First-principles data

the reaction of adsorbed Zn(C2H5) with adsorbed H to form adsorbed Zn and adsorbed C2H6 on Ru(0001) was studied in harmonic transition-state theory on rev-vdW-DF2 (remark: this method missed its lab check on barriers), where its log10 of the forward rate constant in s⁻¹ (200 °C, per site at unit coverages) equals -0.8, its log10 of the forward rate constant in s⁻¹ (300 °C, per site at unit coverages) equals 1.6, its log10 of the forward rate constant in s⁻¹ (400 °C, per site at unit coverages) equals 3.2 and its log10 of the backward rate constant in s⁻¹ (300 °C, per site at unit coverages) equals 0.9.